Calculated properties

We ran r2SCAN+rVV10 with HSE06 band edges on the AlGaN2(010) (Pmc21) [wurtzite (10-10)]/SrIn2O4(101) (Pnma) heterojunction, coincidence cell 2 and found that its valence band lineup (film measured from the substrate) is 1.51 eV and its conduction band lineup (film measured from the substrate) is 2.41 eV.